optB88-vdW//rev-vdW-DF2 gives fluorine transfer from adsorbed SiH2F to the Si-terminated HfSi(210) surface (b < c < a setting) to form adsorbed SiH2 (remark: the same calculation in rev-vdW-DF2 missed its lab check) an activation barrier from the adsorbed reactant of 0.22 eV.

rev-vdW-DF2 predicts that the reaction CH2NH* → CHNH* + H* on Al-terminated Ni2Al3(10-11) (remark: this method missed its lab check) has an activation barrier from the adsorbed reactant of 0.77 eV and an energy of the transition state relative to the gas-phase reactant of -1.85 eV.

rev-vdW-DF2 gives SiH2I2(ads) → SiHI2(ads) + H(ads) on MoSi2(112) (tetragonal, Si termination, Cl precoverage 8.1 nm⁻²) (simulation cell of 1.24 nm² in the surface plane) (remark: this method missed its lab check on clean surfaces' barriers; the surface itself rearranges; the layer has a lower arrangement that the search missed; the layer rearranges into a higher form than its reference, and a lower one may exist; may include a further rebuilding of the surface) an activation barrier from the adsorbed reactant of 2.15 eV.

rev-vdW-DF2 gives the cleavage of SiH3Cl* into SiH2Cl* and H* on the (100) face of Co/Si-terminated CoSi predosed with 1.3 iPr-amd per square nanometre (1.56 nm² cell, iPr-amd: N,N'-diisopropylacetamidinate) (remark: this method missed its lab check on clean surfaces' barriers; it may split as it lands) an activation barrier from the adsorbed reactant of 0.29 eV.